compound & system & theory & remark & energy change on adding nitrogen to the stoichiometric interface from N$_{2}$ at 0 K, no correction applied [eV per N added] \\
\hline
short-circuited RuO$_{2}$(100)/Hf$_{0.5}$Zr$_{0.5}$O$_{2}$(001)/RuO$_{2}$(100) capacitor with a polar Pca2_1 film and O-terminated electrodes & 8 cation planes thick, ordered alloy, rutile RuO2 strained to fit the film, abrupt single-domain model, polarization counted from cubic fluorite, with 1/2 N added for each outermost cation at its top interface, polarized toward the top interface & RPBE on r2SCAN+rVV10 geometries & not checked against measurements; an energy is sensitive to spin; the reference film became distorted at an interface; includes any change in the interface's reconstruction & 2.00 \\
zero-bias MIM junction of FE HfO$_{2}$(111) (Pca2_1) with Ru(0001) on both sides & 6 cation planes thick, hcp Ru strained to fit the film, abrupt single-domain model, polarization counted from cubic fluorite, with 1/2 N added for each outermost cation at its top interface, polarized away from the top interface & PBEsol on r2SCAN+rVV10 geometries & not checked against measurements; includes any change in the interface's reconstruction & -0.53 \\